NbMn2B4 (space group Immm); r²SCAN; manganese site moment 2.37 Bohr magnetons
V3W2Mo3 (space group Immm); r²SCAN; imaginary part of the dielectric constant due to interband transitions at 3 eV 21; imaginary part of the dielectric constant due to interband transitions at 5 eV 20